Crystal & Space group & Case & Functional & Remark & Huang-Rhys parameter for charge state +1, from the relaxed geometry of charge state 0 \\
\hline
zinc-blende GaAs & F-43m & Zn on Ga's site next to a vacancy of As, net spin 1 μB at charge +1 and 0 μB at charge 0, in a metastable form at charge 0 & DD-r²SCAN & one charge is never the lowest (negative U); one vibration describes it poorly; from an extrapolated curve; such values missed their lab check & 67 \\